DFT results

La$_2$MgWO$_6$ (lanthanum magnesium tungsten oxide) (P$\bar{1}$) was studied in r2SCAN+U, where its calculated lowest direct bandgap equals 1.92 eV and its calculated band gap in the presence of spin-orbit coupling equals 1.81 eV.
Within DFT-HSE06, AgAlCl5 (C2/c) is found to have a calculated lowest direct bandgap of 1.46 eV.
AuF2 (Immm) was studied in DFT-HSE06, where its calculated lowest direct bandgap equals 2.82 eV and its calculated band gap in the presence of spin-orbit coupling equals 2.56 eV.
Na$_2$CuRhF$_8$ (sodium copper rhodium fluoride) (P$\bar{1}$) was studied in DFT-HSE06, where its calculated lowest direct bandgap equals 2.49 eV.
ordered Rb$_{0.5}$K$_{0.5}$C (Pnma) was studied in DFT-HSE06, where its calculated lowest direct bandgap equals 5.06 eV and its calculated band gap in the presence of spin-orbit coupling equals 5.03 eV.
Within DFT-HSE06, NiNpSn$_2$O$_8$ (nickel neptunium tin oxide) (Cmmm) is found to have a calculated lowest direct bandgap of 3.15 eV.
C16H15 (P-1) was studied in DFT-HSE06, where its calculated lowest direct bandgap equals 1.42 eV and its calculated band gap in the presence of spin-orbit coupling equals 1.42 eV.
Within DFT-r2SCAN, V2FeRuAs2 (Pm) is found to have a calculated lowest direct bandgap of 0.40 eV.
Y$_3$Re$_2$O$_{10}$ (yttrium rhenium oxide) (C2/m) was studied in DFT-HSE06, where its calculated lowest direct bandgap equals 1.47 eV.
ZnCaAsF (P4/nmm) was studied in DFT-HSE06, where its calculated lowest direct bandgap equals 1.94 eV and its calculated band gap in the presence of spin-orbit coupling equals 1.86 eV.
ZnNiCrO$_4$ (zinc nickel chromium oxide) (Imma) was studied in DFT-HSE06, where its calculated lowest direct bandgap equals 0.51 eV.
Within DFT-HSE06, Mg$_2$ScCr$_3$Se$_8$ (magnesium scandium chromium selenide) (R$\bar{3}$m) is found to have a calculated lowest direct bandgap of 2.19 eV.
Hf$_2$Ni$_2$GaSb (hafnium nickel gallium antimonide) (I$\bar{4}$2d) was studied in DFT-HSE06, where its calculated lowest direct bandgap equals 0.56 eV, its calculated band gap in the presence of spin-orbit coupling equals 0.49 eV and its calculated smallest direct gap including spin–orbit coupling (SOC) equals 0.49 eV.
Li$_2$CaNbF$_8$ (lithium calcium niobium fluoride) (I$\bar{4}$) was studied in DFT-HSE06, where its calculated lowest direct bandgap equals 3.24 eV.
Within DFT-HSE06, C$_{24}$H$_{16}$CoN$_{10}$Se$_2$ (P$\bar{1}$) is found to have a calculated lowest direct bandgap of 2.87 eV.
Bi$_2$GeO$_5$ (C2/c) was studied in DFT-HSE06, where its calculated lowest direct bandgap equals 3.86 eV, its calculated band gap in the presence of spin-orbit coupling equals 3.42 eV and its calculated smallest direct gap including spin–orbit coupling (SOC) equals 3.44 eV. As measured, Bi2GeO5 (orthorhombic, Cmc21) has an optical gap of 3.35 eV (powder, nanostructure, from absorption edge near 370 nm, nanosheet microflowers, UV-vis diffuse reflectance).